triclinic La<sub>12</sub>In<sub>20</sub>O<sub>47</sub>Te (P1) / hybrid DFT (HSE06) / volume per atom: 15.2 Å^3/atom
tetragonal Ag<sub>2</sub>CdGeTe<sub>4</sub> (I-4) / hybrid DFT (HSE06) / heat of formation: -0.27 eV per atom
monoclinic Na<sub>2</sub>PbIn<sub>2</sub>O<sub>6</sub> (C2/m) / DFT (r2SCAN) / volume per atom: 13.9 Å^3/atom
rhombohedral Y<sub>3</sub>MgZn<sub>4</sub> (R-3m) / DFT (r2SCAN) / crystal density: 5.37 g/cm3 / energy above the lowest-energy combination of other phases: 36 meV/atom / cohesive energy per atom: 2.85 eV per atom / density of states at the Fermi energy: 0.53 per eV per atom
tetragonal Zn<sub>7</sub>Si<sub>9</sub>Sb<sub>16</sub> (P-4) / DFT (r2SCAN) / heat of formation: 0.05 eV per atom
CuAu-ordered InGaP2 (P-4m2), Mn on In's site / the study of a defect (r²SCAN, against HSE06's band edges) / defect formation energy for a midgap Fermi level, minimized over the allowed atomic chemical potentials: 0.48 eV
Ba2Zn (I4/mmm) / optB86b-vdW / crystal density: 4.60 g/cm3 / energy above the lowest-energy combination of other phases: -11 meV/atom / density of states at the Fermi energy: 1.15 per eV per atom
(011)-oriented kotoite-type Mn<sub>3</sub>(BO<sub>3</sub>)<sub>2</sub> surface / r²SCAN+U / surface energy γ: 0.63 J/m2